DFT results

compound & space group & method & magnetic moment [μ_B/atom] \\
\hline
hexagonal VS2 & P-6m2 & rev-vdW-DF2 & 0.25 \\